First-principles data

formula	space group	system	functional	CBM effective mass [mₑ]
h-BN	P63/mmc	+1% biaxial strain in the (0001) plane	non-SCC DFTB+LJ (tight binding)	0.60